Simulation summary

* MoCu4 (I4/m): LDA electronic density of states near the Fermi level (within about 0.2 eV) 0.833 states/eV per atom
* CaSnS2 (P4/mmm): HLE16 effective mass of electrons 0.16 m₀
* SnGeSe3 (R-3): PBEsol cell length a 6.634 Å, c-axis lattice parameter 19.24 Å, ρ_calc 5.820 g/cm^3, mean distance to the closest neighbouring atom 2.619 Å, mean Ge–neighbor distance (6 nearest neighbors) 2.655 Å
* beta-TeO3, +2.4% (0001) biaxial strain, out-of-plane dimension fixed: PBEsol strain energy 6.513 meV atom⁻¹, mean biaxial stress (tension positive) 3.837 GPa
* Ca4H6BrCl (C2/m), (010)-plane biaxial strain: +0.75%: r2SCAN maximum first-shell Ca–neighbour separation r_max 2.688 Å, εzz (z normal to the (010) plane) -0.464 %
* LiInO2 (I-42d): PBEsol effective mass of electrons 0.31 m₀
* BaLaS2F (P4/nmm), (100)-plane biaxial strain: +1%: r²SCAN+D4 calculated min. direct gap 0.815 eV
* Ag3Cd (Pm-3m): PET-OMat-S (machine-learned potential) V/N 18.6 Å3/atom
* In3Ga5P2As6 (R3m): CAM-B3LYP calculated energy gap 2.94 eV
* Sr2STe (R-3m): HSE06 calculated energy gap 2.32 eV
* Pb2SeTe (R-3m), +3% biaxial strain in the (0001) plane: GFN1-xTB (tight binding) wavenumber of the lowest-lying optical phonon at the Brillouin zone centre (negative if imaginary) -75.24 1/cm
* MgZnSi2SbP3 (P1): r2SCAN effective mass of electrons 0.30 m₀